Calculated properties

Formula  Case  Theory  Remark  Reaction energy (from the free gas and the empty glass, negative if favourable) [eV]
amorphous SiOₓ with x = 1.5 (modelled as Si44O66)  reaction Si-O + H2O → Si-OH + H-O of one molecule with one Si-O bond, mean over 3 typical bonds  rev-vdW-DF2 on r²SCAN+rVV10 geometries  the same calculation in r2SCAN+rVV10 missed its lab check on reaction energies; the glass is a bond-switching model; at some sites the attacked bond doesn't fully break  0.54